Computed values

crystal, symmetry, theory, result
monoclinic C5H4NO3PSn, P2_1/c, r²SCAN+rVV10, hole effective mass at 22 degrees from the crystallographic a direction 4.2 m_0; b-axis hole effective mass 5.7 m_0; hole effective mass at 6° from [101] 9.9 m_0
hexagonal ZnIn2S4, P6_3mc, r²SCAN+rVV10, valence-band hole effective mass within the ab plane 0.54 m_0
Fe3CrSn2(PO4)6, R3, r²SCAN+U, valence-band hole effective mass within the ab plane 17 m_0; hole effective mass along [001] 3.5 m_0
monoclinic C10H9BrRu, P2_1/m, r²SCAN+rVV10, b-axis hole effective mass 11 m_0; hole effective mass at 15 degrees from the crystallographic a direction 19 m_0; effective hole mass along a direction tilted 15° from the normal to the a–b plane 36 m_0
tetragonal Ba2ICl3, P-4m2, r²SCAN+rVV10, valence-band hole effective mass within the ab plane 0.85 m_0; hole effective mass along [001] 30 m_0
tetragonal YCuOSe, P4/nmm, r2SCAN, valence-band hole effective mass within the ab plane 0.64 m_0; hole effective mass along [001] 3.1 m_0
C8H7BrN2, P21/c, r²SCAN+rVV10, b-axis hole effective mass 11 m_0; hole effective mass at 35 degrees from the crystallographic a direction 20 m_0; hole effective mass at 16° from [101] 32 m_0
trigonal thallium bismuth tin sulfide (Tl2Bi2SnS6), P-31m, r²SCAN+rVV10, valence-band hole effective mass within the ab plane 0.47 m_0; hole effective mass along [001] 0.34 m_0
monoclinic Li2CoP2O7, C2/c, r²SCAN+U, hole effective mass at 6 degrees from the crystallographic a direction 10 m_0; b-axis hole effective mass 16 m_0; effective hole mass along a direction tilted 6° from the normal to the a–b plane 34 m_0
orthorhombic sodium gold hydride (Na3AuH4), Pmn2_1, r2SCAN, hole effective mass along [001] 0.34 m_0; effective mass of holes in the a direction 3.3 m_0; b-axis hole effective mass 4.2 m_0
orthorhombic BaAu2SiS4, I222, r²SCAN+rVV10, b-axis hole effective mass 0.30 m_0; hole effective mass along [001] 0.43 m_0; effective mass of holes in the a direction 1.5 m_0
monoclinic lithium gadolinium tungsten oxide (LiGdW2O8), P2/c, r2SCAN, b-axis hole effective mass 2.5 m_0; hole effective mass at 21° from [10−1] 3.0 m_0; hole effective mass at 22° from [101] 12 m_0